Simulation summary

[HSE06] ordered ZnGe0.5Si0.5As2 in P222_1, orthorhombic: calculated minimum direct band gap = 1.52 eV
[HSE06] NbSCl3 in P2/c, monoclinic: calculated minimum direct band gap = 2.07 eV